First-principles data

ordered AlP0.5As0.25Sb0.25(010) surface in #8, 10.1 Å film
functional: HSE06
calculated energy band gap: 1.34 eV

TiAsCl in #156, free-standing 2D crystal, 3 layers
functional: HSEsol
calculated energy band gap: 0.45 eV